Task: estimate the DFT-LDA result for Te (Cmmm).
Answer: DOS within ~0.4 eV of E_F 0.581 states/eV per atom

Q: What does PBE+D3(BJ) give for SnReS3Se (P3m1) ((0001) biaxial strain, ε = +0.75%)?
A: The DOS within ~0.4 eV of E_F is 0.406 states/eV per atom, the strain energy is 1.440 meV/atom and the average in-plane stress (tensile positive) is 1.486 GPa.

Task: estimate the revPBE result for Ti5S8 (C2/m) ((001) biaxial strain, ε = +2.4%).
Answer: DOS within ~0.4 eV of E_F 0.630 states/eV per atom

Task: estimate the DFT (PBEsol) result for Hf8C5 (R-3m) ((0001) biaxial strain, ε = -2%).
Answer: DOS within ~0.4 eV of E_F 0.414 states/eV per atom, strain energy 16.84 meV/atom and average in-plane stress (tensile positive) -8.893 GPa

Task: estimate the DFT (PBE) result for TiNi (Pmma) (at p = 9 GPa).
Answer: DOS within ~0.4 eV of E_F 1.030 states/eV per atom

Q: What does rev-vdW-DF2 give for ZrSn3Se5Te3 (P3m1) (in the ZrPt3Se5Te3 lattice) (remark: doubtful: the average over energy may be far from the value at the Fermi level itself, and can even change the other way)?
A: The DOS within ~0.4 eV of E_F is 0.419 states/eV per atom.

Q: What does DFT (PBE) give for ZnMn2Te4 (Fd-3m) ((111) biaxial strain, ε = +1.5%)?
A: The DOS within ~0.4 eV of E_F is 0.466 states/eV per atom, the spin polarisation near the Fermi level is 48.18 %, the maximum spin magnetic moment on a single atom is 3.720 μB, the strain energy is 2.730 meV/atom and the average in-plane stress (tensile positive) is 1.201 GPa.

Q: What does r2SCAN meta-GGA give for WMoTe4 (P21/m)?
A: The DOS within ~0.4 eV of E_F is 0.270 states/eV per atom.

Q: What does optB88-vdW give for Au3Ag4In5 (P3m1) ((0001) biaxial strain, ε = -0.5%)?
A: The DOS within ~0.4 eV of E_F is 0.329 states/eV per atom.

Task: estimate the DFT (PBEsol) result for Ge3Si8C (Cm).
Answer: DOS within ~0.4 eV of E_F 0.089 states/eV per atom

Task: estimate the DFT-LDA result for Pb2Si4C3Ge3 (P3m1).
Answer: DOS within ~0.4 eV of E_F 0.208 states/eV per atom

Task: estimate the DFT (PBEsol) result for PtNi3Si4 (Pm) (-2.4% biaxial strain in the (001) plane).
Answer: DOS within ~0.4 eV of E_F 0.301 states/eV per atom, strain energy 14.62 meV/atom and average in-plane stress (tensile positive) -7.695 GPa